{"formula": "isolated Mo adatom on Cu(111) with 25% Sn in the top layer", "xc": "RPBE", "remark": "not checked against measurements; functionals disagree on its spin; the added element's arrangement is assumed", "activation energy for adatom hopping along the easiest direction [eV]": 0.269}